First-principles data

Q: What does HSE06 give for cobalt-site gallium (6-fold site) in cubic Ti4Co7Ge6 (space group Im-3m) (1 in 14)?
A: The electronic density of states near the Fermi level (within about 0.4 eV) is 0.627 states/eV per atom.

Task: estimate the OFR2 result for antimony-site silicon in rhombohedral Y8Sb3Te4S (space group R-3m) (1 in 6).
Answer: electronic density of states near the Fermi level (within about 0.4 eV) 0.424 states/eV per atom

Q: What does MS-PBEl give for a neutral nickel-on-bismuth antisite defect in trigonal Ni2In2Bi (space group P3m1) (30-atom cell)?
A: The electronic density of states near the Fermi level (within about 0.4 eV) is 0.497 states/eV per atom.

Task: estimate the vdW-DF-cx result for iron-site ruthenium in L12 Fe3Ge (1 in 24).
Answer: electronic density of states near the Fermi level (within about 0.4 eV) 0.920 states/eV per atom, spin polarisation near the Fermi level -49.34 % and max. atomic spin moment ms 2.265 μB

Q: What does HSE06 give for rhombohedral Nb2Mn3Pt (space group R-3m)?
A: The electronic density of states near the Fermi level (within about 0.4 eV) is 0.618 states/eV per atom.

Q: What does r²SCAN+rVV10 give for niobium-site lithium in cubic Nb3Ir (space group Pm-3n) (1 in 24)?
A: The electronic density of states near the Fermi level (within about 0.4 eV) is 0.644 states/eV per atom.

Task: estimate the optB86b-vdW result for monoclinic AuAgBiSe3 (space group P21/m).
Answer: electronic density of states near the Fermi level (within about 0.4 eV) 0.413 states/eV per atom

Q: What does MGGAC give for a neutral hafnium-on-zinc antisite defect in tetragonal Hf4Ir3Zn (space group I4/mmm) (32-atom cell)?
A: The electronic density of states near the Fermi level (within about 0.4 eV) is 0.626 states/eV per atom.